At the HSE12s level, Hf substituting for Zr in ZrPtPd2 (P4/mmm) (1 in 8) (remark: doubtful: the average over energy may be far from the value at the Fermi level itself, and can even change the other way) shows an average DOS within approximately ±0.4 eV of the Fermi level of 0.354 states/eV per atom.
At the PBEsol level, Y4AsSe3 (Cmmm) shows an average DOS within approximately ±0.4 eV of the Fermi level of 0.424 states/eV per atom.
According to optB88-vdW, anti-ThCr2Si2-type La2BiO2 has an average DOS within approximately ±0.4 eV of the Fermi level of 0.180 states/eV per atom.
According to r2SCAN, an arsenic substitutional on silicon in manganese cobalt silicide Mn3Co4Si (I4/mmm) (1 out of 4) has an average DOS within approximately ±0.4 eV of the Fermi level of 0.553 states/eV per atom, a spin polarization P close to the Fermi level of 65.89 %, a net spin magnetisation per cell of 53 Bohr magnetons and a maximum local spin moment of 3.262 Bohr magnetons.
At the PBEsol level, a neutral vacancy on the antimony sublattice in Zr6GeSb2 (P31m) (27-atom supercell) shows an average DOS within approximately ±0.4 eV of the Fermi level of 0.686 states/eV per atom.
According to optB88-vdW, the strontium platinum gallium germanide SrPt2GaGe (P4/nmm) has an average DOS within approximately ±0.4 eV of the Fermi level of 0.541 states/eV per atom.
At the rVV10 level, Br substituting for Se (site 3 of 4) in Pt5Se8Te2 (P-3m1) (1 in 24) shows an average DOS within approximately ±0.4 eV of the Fermi level of 0.343 states/eV per atom.
According to HSE12, a neutral vacancy on the selenium sublattice in zirconium titanium cobalt selenide Zr3Ti3CoSe2 (P31m) (27-atom supercell) has an average DOS within approximately ±0.4 eV of the Fermi level of 0.531 states/eV per atom.
According to MS0, intermetallic YCu4Ga6 (P-6m2) has an average DOS within approximately ±0.4 eV of the Fermi level of 0.309 states/eV per atom.
At the PBEsol level, NiAs-type AlP (P6_3/mmc) shows an average DOS within approximately ±0.4 eV of the Fermi level of 0.200 states/eV per atom.
According to AM05, an oxygen substitutional on carbon (next to 6 V) in VTaCSi (P-3m1) (1 out of 8) has an average DOS within approximately ±0.4 eV of the Fermi level of 0.479 states/eV per atom.
According to MS2, intermetallic AuAg2InSn (Fmm2) has an average DOS within approximately ±0.4 eV of the Fermi level of 0.371 states/eV per atom.
According to r2SCAN, a neutral bismuth-on-arsenic antisite in mercury bismuth arsenide HgBiAs (P3m1) (27-atom supercell) has an average DOS within approximately ±0.4 eV of the Fermi level of 0.227 states/eV per atom.
At the r2SCAN+SOC level, a neutral vacancy on the tin sublattice in intermetallic La9ScSn2 (P4/mmm) (24-atom supercell) shows an average DOS within approximately ±0.4 eV of the Fermi level of 1.387 states/eV per atom.
At the LDA level, the calcium copper silicide CaCu6Si2 (P4/mmm) shows an average DOS within approximately ±0.4 eV of the Fermi level of 0.294 states/eV per atom.
At the r2SCAN level, Ga3B15P16O2 (Cm) (middle pair) shows an average DOS within approximately ±0.4 eV of the Fermi level of 0.014 states/eV per atom.